DFT results

formula, symmetry, case, functional, electronic density of states near the Fermi level (within about 0.2 eV) [states/eV per atom], E(ε) − E(0) [meV/atom], average in-plane stress (σ_xx + σ_yy)/2 (tensile > 0) [GPa]
Ag1 Cu5 P1, "P4/mmm, no. 123", "(100) biaxial strain, ε = +2.4%", PBEsol, 0.359, 7.041, 3.436